Calculated properties

| compound | symmetry | theory | result |
|---|---|---|---|
| Zn5Ti2Ge | No. 55 | DFT-r2SCAN | bulk resistivity times mean free path along the axis where the product is largest 20.4 ×10⁻¹⁶ Ω m² |
| CuFe4Mo | No. 216 | DFT-r2SCAN | site-resolved magnetic moment (Mo) -1.30 μB; site-resolved magnetic moment (Fe) 2.27 μB |
| Ru2Si | No. 12 | DFT-r2SCAN | Ru–Si nearest-neighbor distance 2.40 Å |
| CuIrRhMg3Y3 | No. 174 | DFT-r2SCAN | imaginary part of the interband dielectric function at 0.5 eV 89; imaginary part of the interband dielectric function at 0.75 eV 50; imaginary part of the interband dielectric function at 1 eV 40; imaginary part of the interband dielectric function at 1.25 eV 38; imaginary part of the interband dielectric function at 1.5 eV 24; imaginary part of the interband dielectric function at 2 eV 19 |